At the PBEsol ΔSCF on r2SCAN+rVV10 geometries level, an F atom (in F5W; bonded to W; one of 5 alike) of reacted WF6 (split into F5W (on O) and F (on Si)) on a-SiO2 (4.1 OH/nm²) (surface coverage 0.69 nm⁻²) (remark: its lab check passed, but had no case like this; one small patch, and a learned potential made the glass; the surface is metastable, as it has a lower form; other products may be lower; less sure, as electrons probably drifted into a level that the hole pulls down) shows a F 1s BE (vs. E_vac of the adsorbate-free surface, one-point calibration to experiment) of 692.05 eV.
At the rev-vdW-DF2//r2SCAN+rVV10 level, the reaction As (adatom) + P (top layer) → As (top layer) + P (adatom) (an adatom's exchange into the top layer) on clean GaP(110) (1.25 nm² cell) (remark: not checked against measurements) shows an energy of the products relative to the reactants of 0.43 eV.
According to r2SCAN on r2SCAN+rVV10 geometries, a free-standing (011) film of 8 cation layers cut from polar orthorhombic (Pca21) HfO2 (polar axis c, with 3 HCl taken up on each face per 37 Å² cell) (remark: not checked against measurements) has a bulk energy of the parent phase with respect to monoclinic P21/c bulk of 61.7 meV per cation.
According to optB88-vdW//PBE0-D3(BJ), the gas-phase reaction AlH2I → AlH2 + I (remark: not checked against measurements) has a 298 K enthalpy of reaction of 333.7 kJ/mol.
At the CCSD(T)//ωB97X-D3(BJ) level, gaseous InH2(AsH3) (name: (arsine)dihydridoindium) (remark: not checked against measurements) shows a vertical ionization potential of 6.70 eV, an IP_ad of 5.89 eV, a VEA of 0.78 eV, an EA_adiab of 1.36 eV and a vertical photodetachment energy of the anion of 1.84 eV.
According to r2SCAN+rVV10, the P21/c monoclinic phase of HfO2 with Gd dopants on 3.12% of cation sites and Nb co-dopants on 3.12% (zero stress, one Hf30GdNbO64 special quasirandom structure (SQS)) has an effective coordination number around O of 3.4 and an average bond length l_av of O of 2.127 angstrom.
According to HSE06 on r2SCAN geometries, an O atom (bonded to 3 In and 1 Zn at 2.08 to 2.16 Å) in InGaZnO4 in the amorphous state (defect-free, melt-quenched sample 3) (remark: such values missed their lab check; a learned potential made the glass) has a NQCC C_Q for ¹⁷O of 1.26 MHz.
At the r2SCAN+rVV10 level, oxygen-doped wurtzite GaN (6.25% of the anion sites) with 2.08% compensating cation vacancies (no applied stress, Ga47N45O3 supercell, polarization reversed uniformly by way of the layered hexagonal phase) shows a spontaneous polarization P_s (half the switched charge along c) of 130.0 μC/cm2, a mean anion–cation relative displacement of 1.270 angstrom and a Z* of an anion averaged over its travel of -2.89 e.
At the DFT (PBEsol) level, migration of the Ga interstitial in cubic yttrium oxide (path: the lowest for long-range travel, charge +1) (remark: a rival form or path lies close; not checked against measurements) shows a migration volume (positive if pressure raises the barrier) of 5.2 Å^3, a rate of change of the diffusion barrier with equibiaxial tensile strain in the (001) plane, lowest value over orientations of -92 meV/%, a strain derivative of the migration barrier for biaxial strain in the (001) plane (tensile positive), maximum over orientations of 14 meV/%, a smallest signed change in migration barrier per unit tensile strain over all orientations, uniaxial stress along [110] of -37 meV/% and a (∂E_m/∂ε)_max over orientations, uniaxial stress along [110], tension positive of 9 meV/%.
At the LAK level, LuAu4 [#87] (r²SCAN geometry) shows a ρ₀λ product along a (constant mean free path approximation) of 16.2 ×10⁻¹⁶ Ω m², a product of bulk resistivity and electron mean free path for current along c, with constant mean free path of 15.8 ×10⁻¹⁶ Ω m² and a constant-mean-free-path ρλ (harmonic mean over the three principal axes) of 16.1 ×10⁻¹⁶ Ω m².
At the ωB97M-V//r2SCAN+rVV10 level, an inhibitor layer of trichloro(propyl)silane (bound by Si(nPr)Cl3 + H* → SiC3H7Cl2* + HCl) on a-Al2O3 (7.2 OH/nm²) (1.11 nm² surface unit cell) (remark: r2SCAN+rVV10 missed its lab check on layers' densities and losses; one patch of a glass that a learned potential made; the slab has a lower form) shows a saturated surface coverage, with filling stopped when sites run out or the energy gain per further molecule is more than 0.8 eV below that of the first of 2.7 molecules per nm².
At the LC-ωPBE level, a Si dangling bond (three O back bonds) near the SiO2/Si(001) interface (model 3) (3.6 Å into the amorphous SiO2 from interface 2, total charge 0, reaction: Si• + NH3 → Si-NH2 + H) (remark: one path at one site in one model; the bonds that change differ from those named; the products have a lower arrangement; not checked against measurements) shows an E_FS relative to neutral DB + NH3(g) of -0.12 eV.
According to harmonic transition-state theory on rev-vdW-DF2, the surface reaction SiClI3* → SiI3* + Cl* on the Si-terminated MnP-type RhSi(011) surface (axes b < a < c) (remark: this method missed its lab check on barriers; the path may rise further; only an estimate, as no saddle converged; a reactant or product has no intact minimum) has a log10 k_fwd (s⁻¹) at 200 °C of 11.7, a log10 k_fwd (s⁻¹) at 300 °C of 11.8, a log10 k_fwd (s⁻¹) at 400 °C of 11.9 and a log10 of the reactive sticking coefficient at 300 °C of 0.0.
According to PBEsol ΔSCF on r2SCAN geometries, the Sn vacancy next to H at an interstitial site in alpha-tin monoxide (charge -1, atom: O with 1 H at 0.97 Å and 3 Sn at 2.29 to 2.34 Å, 1.0 Å from the defect) (remark: such values missed their lab check) has an O 1s core-level shift relative to the perfect crystal of 1.20 eV.
According to HISS, a stack of SiO2 on relaxed Si0.25Ge0.75(001) (interface number 2) (remark: one small model of the interface; the alloy is an ordered stand-in; the same calculation in HSE06 missed its lab check) has a ΔE_V = E_V(Si0.25Ge0.75) − E_V(a-SiO2) of 4.92 eV and a ΔE_C = E_C(a-SiO2) − E_C(Si0.25Ge0.75) of 2.51 eV.
At the r2SCAN+rVV10 level, 4H-SiC(0001), with one H on each top Si atom, after adsorbing 1.0 HCl per nm² (surface unit cell of 0.98 nm²) (remark: a rebuilt layer, which a real surface needn't reach; on the hexagonally stacked one of this polytype's two terraces; this method missed its lab check on level shifts) shows a change in vacuum level on surface modification, aligned to the potential in the slab interior of 0.08 eV.